Computed values

We ran LAK on Al₂GaIn₃P₃Sb₃ (Pmm2, orthorhombic) and found that its mean electron effective mass is 0.13 electron masses.
When a neutral Br monovacancy (VBr) (1-fold site) in tellurium tetrabromide (C2/c, monoclinic) (30 atoms per supercell) is calculated with DD-r2SCANH (remark: doubtful), the calculated widest gap near the Fermi level is 2.237 eV.
When neutral Bi on the Se site (BiSe) (site 1 of 2) in BiSc₄Se₃ (Pmmm, orthorhombic) (32 atoms per supercell) is calculated with LDA, the density of states within about 0.4 eV of the Fermi level is 0.567 states/eV per atom.
We ran LDA on a P-for-Se substitution (PSe) (next to 6 Bi) in Bi₅SbSe₂Te₇ (P1, triclinic) (on 1 of 4 sublattice sites) (remark: doubtful: it includes the strain energy of another functional's geometry) and found that its substitution energy is 1.49 eV.
We ran HSE06 on a neutral In monovacancy (VIn) (site 3 of 4) in Al₄AsIn₄P₇ (Pm, monoclinic) (32-atom cell, μ_i = μ_i(pure element)) (remark: doubtful: it includes the strain energy of another functional's geometry) and found that its formation energy is 4.37 eV.
When Al10As3P5Sb2 (Pm) is calculated with PET-OMat-S (machine-learned potential), the transverse speed of sound in a polycrystal is 3.048 km/s and the elastic Debye temperature is 382.9 K.
When the Mo₄TaW₂ (110) surface (I4mm, tetragonal) (t_film = 4.5 Å) is calculated with HSE06, the density of states within about 0.2 eV of the Fermi level is 0.891 states/eV per atom.
We ran HISS on the ordered GaAs₀.₅Sb₀.₅ (100) surface (Pmn2₁, orthorhombic) (t_film = 8.3 Å) and found that its calculated band gap is 1.61 eV. When bulk GaAs0.5Sb0.5 (alloy, F-43m) is measured, the band gap is 0.81 eV.